| Crystal | Space group | Theory | Result |
|---|---|---|---|
| monoclinic Y₆SbAs₂S₃ | C2/m | r²SCAN | mean Bader charge on yttrium atoms 1.77 e; mean Bader charge on antimony atoms -1.78 e; mean Bader charge on arsenic atoms -1.95 e; mean Bader charge on sulfur atoms -1.64 e |
| tetragonal NdRu₄B₄ | I4₁/acd | r²SCAN | mean Bader charge on neodymium atoms 1.63 e; mean Bader charge on ruthenium atoms -0.15 e; mean Bader charge on boron atoms -0.25 e |
| hexagonal Sr₃PdSn₃Bi₂ | P6̄2m | r2SCAN+rVV10 | mean Bader charge on strontium atoms 1.37 e; mean Bader charge on palladium atoms -0.87 e; mean Bader charge on tin atoms -0.31 e; mean Bader charge on bismuth atoms -1.16 e |
| rhombohedral Rb₂LiPdBr₆ | R3̄m | r2SCAN+rVV10 | mean Bader charge on rubidium atoms 0.87 e; mean Bader charge on lithium atoms 0.90 e; mean Bader charge on palladium atoms 0.67 e; mean Bader charge on bromine atoms -0.55 e |
| hexagonal molybdenum sulfide selenide (MoSeS) | P6̄m2 | r2SCAN+rVV10 | mean Bader charge on molybdenum atoms 1.18 e; mean Bader charge on selenium atoms -0.51 e; mean Bader charge on sulfur atoms -0.67 e |
| triclinic Ta₂Nb₅Pd₂ | P1̄ | r²SCAN | mean Bader charge on tantalum atoms 0.13 e; mean Bader charge on niobium atoms 0.34 e; mean Bader charge on palladium atoms -0.99 e |
| tetragonal ScRh₄In₃ | I4/mmm | r²SCAN | mean Bader charge on scandium atoms 1.61 e; mean Bader charge on rhodium atoms -0.84 e; mean Bader charge on indium atoms 0.59 e |
| monoclinic C₁₃H₁₁ClN₂O₂ | P2₁ | r2SCAN+rVV10 | mean Bader charge on carbon atoms 0.11 e; mean Bader charge on hydrogen atoms 0.06 e; mean Bader charge on oxygen atoms -0.48 e; mean Bader charge on nitrogen atoms -0.44 e; mean Bader charge on chlorine atoms -0.27 e |
| triclinic Ca₂Cu(PO₄)₂ | P1̄ | r2SCAN+U | mean Bader charge on calcium atoms 1.67 e; mean Bader charge on copper atoms 1.28 e; mean Bader charge on phosphorus atoms 3.87 e; mean Bader charge on oxygen atoms -1.54 e |
| monoclinic AgCuF₅ | C2/m | r2SCAN+U+rVV10 | mean Bader charge on silver atoms 1.34 e; mean Bader charge on copper atoms 1.75 e; mean Bader charge on fluorine atoms -0.62 e |
| cubic Ba₂ScIrO₆ | Fm3̄m | r²SCAN | mean Bader charge on barium atoms 1.58 e; mean Bader charge on scandium atoms 2.07 e; mean Bader charge on iridium atoms 2.02 e; mean Bader charge on oxygen atoms -1.21 e |
| C14H18Cl2N2O2 | P-1 | r2SCAN+rVV10 | mean Bader charge on carbon atoms 0.28 e; mean Bader charge on hydrogen atoms 0.11 e; mean Bader charge on oxygen atoms -1.26 e; mean Bader charge on nitrogen atoms -1.34 e; mean Bader charge on chlorine atoms -0.32 e |
| BiIn2CrO6 | R3 | r2SCAN+U | mean Bader charge on bismuth atoms 1.93 e; mean Bader charge on indium atoms 1.93 e; mean Bader charge on chromium atoms 1.88 e; mean Bader charge on oxygen atoms -1.28 e |
| Li2Mg2PdCuSn2 | P-4m2 | r²SCAN | mean Bader charge on lithium atoms 0.84 e; mean Bader charge on magnesium atoms 1.56 e; mean Bader charge on palladium atoms -1.72 e; mean Bader charge on copper atoms -1.00 e; mean Bader charge on tin atoms -1.05 e |
| Y4Ta2Ge3C3 | C2/c | r²SCAN | mean Bader charge on yttrium atoms 1.68 e; mean Bader charge on tantalum atoms 1.52 e; mean Bader charge on germanium atoms -1.15 e; mean Bader charge on carbon atoms -2.10 e |
| tetragonal MgTiSn₄ | I4/mcm | r²SCAN | mean Bader charge on magnesium atoms 1.53 e; mean Bader charge on titanium atoms 0.94 e; mean Bader charge on tin atoms -0.62 e |
| monoclinic NaTl₃Th₂Se₆ | C2/m | r2SCAN+rVV10 | mean Bader charge on sodium atoms 0.85 e; mean Bader charge on thallium atoms 0.56 e; mean Bader charge on thorium atoms 2.21 e; mean Bader charge on selenium atoms -1.16 e |
| cubic Sr₂Ir | Fm3̄m | r²SCAN | mean Bader charge on strontium atoms 1.18 e; mean Bader charge on iridium atoms -2.36 e |
| tetragonal SrScAs | I4/mmm | r2SCAN+rVV10 | mean Bader charge on strontium atoms 1.28 e; mean Bader charge on scandium atoms 0.84 e; mean Bader charge on arsenic atoms -2.12 e |
| monoclinic Y₄Ir₂InGe₄ | C2/m | r²SCAN | mean Bader charge on yttrium atoms 1.62 e; mean Bader charge on iridium atoms -1.34 e; mean Bader charge on indium atoms -0.64 e; mean Bader charge on germanium atoms -0.79 e |
| tetragonal RaBe₂P₂ | I4/mmm | r²SCAN | mean Bader charge on radium atoms 1.40 e; mean Bader charge on beryllium atoms 1.61 e; mean Bader charge on phosphorus atoms -2.31 e |
| tetragonal Rb₂IrBr₂Cl₄ | I4/mmm | r2SCAN+rVV10 | mean Bader charge on rubidium atoms 0.87 e; mean Bader charge on iridium atoms 1.09 e; mean Bader charge on bromine atoms -0.37 e; mean Bader charge on chlorine atoms -0.52 e |
| trigonal AgGaAl | P3m1 | r²SCAN | mean Bader charge on silver atoms -0.61 e; mean Bader charge on gallium atoms -0.31 e; mean Bader charge on aluminum atoms 0.92 e |
| cubic HfZrFe₂ | Fm3̄m | r²SCAN | mean Bader charge on hafnium atoms 1.21 e; mean Bader charge on zirconium atoms 1.28 e; mean Bader charge on iron atoms -1.25 e |